First-principles data

* MgGaF5 (C2221): r²SCAN lattice thermal conductivity κ_a at 300 K from r2SCAN BTE calculations 5.63 W m⁻¹ K⁻¹, r2SCAN lattice thermal conductivity κ_L in the b direction at 300 K from the phonon Boltzmann equation 5.26 W m⁻¹ K⁻¹, lattice thermal conductivity along the c axis at 300 K (BTE, r2SCAN) 6.96 W m⁻¹ K⁻¹, phonon mean free path at which the normalized cumulative κ_L reaches 0.5 (BTE with r2SCAN, T = 300 K) 37.4 nm, direction-averaged phonon thermal conductivity of the isotopically pure crystal at 300 K from the Boltzmann transport equation with r2SCAN 5.97 W m⁻¹ K⁻¹, τ_4ph⁻¹/τ_tot⁻¹ for heat-carrying modes (r2SCAN-BTE, T = 300 K) 5.7 %
* ilmenite cadmium titanate: r²SCAN lattice thermal conductivity κ_a at 300 K from r2SCAN BTE calculations 6.47 W m⁻¹ K⁻¹, r2SCAN lattice thermal conductivity κ_L in the b direction at 300 K from the phonon Boltzmann equation 6.47 W m⁻¹ K⁻¹, lattice thermal conductivity along the c axis at 300 K (BTE, r2SCAN) 5.59 W m⁻¹ K⁻¹, phonon mean free path at which the normalized cumulative κ_L reaches 0.5 (BTE with r2SCAN, T = 300 K) 57.6 nm, direction-averaged phonon thermal conductivity of the isotopically pure crystal at 300 K from the Boltzmann transport equation with r2SCAN 6.23 W m⁻¹ K⁻¹, τ_4ph⁻¹/τ_tot⁻¹ for heat-carrying modes (r2SCAN-BTE, T = 300 K) 7.7 %
* CuGa3As2Te2 (P-4m2): r²SCAN+rVV10 lattice thermal conductivity κ_a at 300 K from r2SCAN BTE calculations 15.66 W m⁻¹ K⁻¹, r2SCAN lattice thermal conductivity κ_L in the b direction at 300 K from the phonon Boltzmann equation 15.66 W m⁻¹ K⁻¹, lattice thermal conductivity along the c axis at 300 K (BTE, r2SCAN) 9.88 W m⁻¹ K⁻¹, phonon mean free path at which the normalized cumulative κ_L reaches 0.5 (BTE with r2SCAN, T = 300 K) 95.5 nm, direction-averaged phonon thermal conductivity of the isotopically pure crystal at 300 K from the Boltzmann transport equation with r2SCAN 14.10 W m⁻¹ K⁻¹, four-phonon contribution to the total scattering rate of heat-carrying phonons at 300 K (dispersion-corrected r2SCAN) 12.3 %
* Ba2ZnSb2 (Ibam): r²SCAN lattice thermal conductivity κ_a at 300 K from r2SCAN BTE calculations 1.46 W m⁻¹ K⁻¹, r2SCAN lattice thermal conductivity κ_L in the b direction at 300 K from the phonon Boltzmann equation 1.20 W m⁻¹ K⁻¹, lattice thermal conductivity along the c axis at 300 K (BTE, r2SCAN) 1.69 W m⁻¹ K⁻¹, phonon mean free path at which the normalized cumulative κ_L reaches 0.5 (BTE with r2SCAN, T = 300 K) 22.0 nm, direction-averaged phonon thermal conductivity of the isotopically pure crystal at 300 K from the Boltzmann transport equation with r2SCAN 1.45 W m⁻¹ K⁻¹, τ_4ph⁻¹/τ_tot⁻¹ for heat-carrying modes (r2SCAN-BTE, T = 300 K) 6.2 %
* Ni3In7 (Im-3m): r²SCAN (remark: without scattering by electrons; metallic, and in good metals electrons carry most of the heat; the lattice part leaves out scattering by electrons, so may be too high) lattice thermal conductivity κ_a at 300 K from r2SCAN BTE calculations 1.75 W m⁻¹ K⁻¹, r2SCAN lattice thermal conductivity κ_L in the b direction at 300 K from the phonon Boltzmann equation 1.75 W m⁻¹ K⁻¹, lattice thermal conductivity along the c axis at 300 K (BTE, r2SCAN) 1.75 W m⁻¹ K⁻¹, direction-averaged phonon thermal conductivity of the isotopically pure crystal at 300 K from the Boltzmann transport equation with r2SCAN 1.76 W m⁻¹ K⁻¹, highest principal lattice thermal conductivity (LTC) at 300 K from an r2SCAN phonon BTE calculation 1.75 W m⁻¹ K⁻¹
* MgHgCd2S4 (I-42m): r²SCAN+rVV10 lattice thermal conductivity κ_a at 300 K from r2SCAN BTE calculations 2.10 W m⁻¹ K⁻¹, r2SCAN lattice thermal conductivity κ_L in the b direction at 300 K from the phonon Boltzmann equation 2.10 W m⁻¹ K⁻¹, lattice thermal conductivity along the c axis at 300 K (BTE, r2SCAN) 1.64 W m⁻¹ K⁻¹, phonon mean free path at which the normalized cumulative κ_L reaches 0.5 (BTE with r2SCAN, T = 300 K) 28.5 nm, direction-averaged phonon thermal conductivity of the isotopically pure crystal at 300 K from the Boltzmann transport equation with r2SCAN 1.98 W m⁻¹ K⁻¹, τ_4ph⁻¹/τ_tot⁻¹ for heat-carrying modes (r2SCAN-BTE, T = 300 K) 35.0 %
* wolframite indium tantalate: r²SCAN lattice thermal conductivity κ_a at 300 K from r2SCAN BTE calculations 12.72 W m⁻¹ K⁻¹, r2SCAN lattice thermal conductivity κ_L in the b direction at 300 K from the phonon Boltzmann equation 9.54 W m⁻¹ K⁻¹, lattice thermal conductivity along the c axis at 300 K (BTE, r2SCAN) 16.02 W m⁻¹ K⁻¹, phonon mean free path at which the normalized cumulative κ_L reaches 0.5 (BTE with r2SCAN, T = 300 K) 49.0 nm, direction-averaged phonon thermal conductivity of the isotopically pure crystal at 300 K from the Boltzmann transport equation with r2SCAN 12.77 W m⁻¹ K⁻¹, τ_4ph⁻¹/τ_tot⁻¹ for heat-carrying modes (r2SCAN-BTE, T = 300 K) 3.6 %
* MgZnSi2P4 (I-4): r²SCAN lattice thermal conductivity κ_a at 300 K from r2SCAN BTE calculations 19.32 W m⁻¹ K⁻¹, r2SCAN lattice thermal conductivity κ_L in the b direction at 300 K from the phonon Boltzmann equation 19.32 W m⁻¹ K⁻¹, lattice thermal conductivity along the c axis at 300 K (BTE, r2SCAN) 19.52 W m⁻¹ K⁻¹, phonon mean free path at which the normalized cumulative κ_L reaches 0.5 (BTE with r2SCAN, T = 300 K) 324.2 nm, direction-averaged phonon thermal conductivity of the isotopically pure crystal at 300 K from the Boltzmann transport equation with r2SCAN 20.01 W m⁻¹ K⁻¹, τ_4ph⁻¹/τ_tot⁻¹ for heat-carrying modes (r2SCAN-BTE, T = 300 K) 6.0 %